DFT results

Task: estimate the r2SCAN+rVV10 shifted to the HSE06 gap result for Cs2PuCl4F2 [C2/m].
Answer: onset of direct absorption at 1 per μm 3.33 eV, theoretical onset above band gap 0.18 eV, onset of direct absorption at 10 per μm 5.86 eV, direct absorption at 589 nm 0.00 per μm and efficiency of an ideal solar cell 0.5 μm thick by direct absorption 0.9 %

Task: estimate the r2SCAN+U+rVV10 result for HgMnI3 [P-1].
Answer: sizes of spin moments (with spin-orbit coupling, Mn) 4.48 μB

Q: What does DFT (r2SCAN) give for InNbO4 [P2/c]?
A: The field gradient Vzz (In) is 3.76 ×10²¹ V/m², the field gradient's asymmetry (In) is 0.77, the quadrupole coupling size (In) is 70.2 MHz, the highest NQR line (In) is 11.1 MHz, the field gradient Vzz (Nb) is 5.70 ×10²¹ V/m² and the field gradient's asymmetry (Nb) is 0.51.

Task: estimate the DFT (r2SCAN) result for SrMgRhGe2 [I-4m2].
Answer: field gradient Vzz (Sr) -0.03 ×10²¹ V/m², field gradient Vzz (Mg) 0.34 ×10²¹ V/m², field gradient's asymmetry (Mg) 0.00, quadrupole coupling size (Mg) 1.63 MHz, highest NQR line (Mg) 0.488 MHz and field gradient Vzz (Rh) 0.50 ×10²¹ V/m²

Task: estimate the DFT (r2SCAN) result for V2Pt9Ga [P4/mmm].
Answer: largest spin moment within a sphere 1.41 μB

Q: What does DFT (r2SCAN) give for ScAm2NbO6 [P21/c]?
A: The energy of formation is -3.3 eV/atom.

Q: What does r2SCAN shifted to the HSE06 gap give for AgAuBr2F3 [P-1]?
A: The refractive index at long wavelengths is 2.94, the electronic permittivity is 8.66, the birefringence at long wavelengths is 1.763, the birefringence at 589 nm is 2.236, the onset of direct absorption at 1 per μm is 1.55 eV and the theoretical onset above band gap is 0.06 eV.

Task: estimate the DFT (r2SCAN) result for SrCrHO2 [P4/mmm].
Answer: nearest neighbours (Cr–H) 1.77 Å, nearest neighbours (Cr–O) 1.96 Å and nearest neighbours (Sr–O) 2.65 Å

Task: estimate the DFT (r2SCAN) result for Ba2Zn3Al4Sn [P-4m2].
Answer: bulk modulus 52 GPa

Q: What does DFT (r2SCAN) give for CoMn2Ti2S8 [C2/m]?
A: The band centre from the Fermi level (filled shells, S 3p) is -3.57 eV.

Q: What does r2SCAN+rVV10 give for RbAg3Te2 [C2/m] (remark: elastically unstable)?
A: The elastic constant (C44) is 8.1 GPa, the elastic constant (C55) is 15.1 GPa, the elastic constant (C66) is 5.1 GPa, the elastic constant (C15) is -7.2 GPa, the elastic constant (C25) is 3.7 GPa and the elastic constant (C35) is 0.6 GPa.

Q: What does DFT (r2SCAN) give for Nb2RhSi2 [P4/mbm]?
A: The colour CIELAB (L*) is 78, the colour CIELAB (a*) is 1, the colour CIELAB (b*) is 4 and the colour CIELAB (C*) is 4.

Task: estimate the DFT (r2SCAN) result for Au2In3Al [P-4m2].
Answer: electrons per atom (filled shells, Au 5d) 9.5, band centre from the Fermi level (filled shells, Au 5d) -5.63 eV, electrons per atom (filled shells, In 5s) 1.2, band centre from the Fermi level (filled shells, In 5s) -5.87 eV, electrons per atom (filled shells, In 5p) 2.1 and band centre from the Fermi level (filled shells, In 5p) -3.68 eV

Task: estimate the DFT (r2SCAN) result for La3Rh9Sn3Si2 [P-62m].
Answer: unscreened plasma energy of free electrons 2.60 eV, least unscreened plasma energy over polarisations 1.62 eV, lowest plasmon 13.18 eV, sunlight absorbed by an opaque piece 46 %, daylight through a 10 nm film 25 % and width of hyperbolic range 0.00 eV

Q: What does r2SCAN+U give for EuVSi2O7 [C2]?
A: The magnetisation is 0.72 T and the spin polarisation at Fermi level is 100 %.

Q: What does DFT (r2SCAN) give for LaPd4Sn12 [Im-3]?
A: The mean Bader charge (La) is 1.49 e, the mean Bader charge (Pd) is -0.87 e and the mean Bader charge (Sn) is 0.17 e.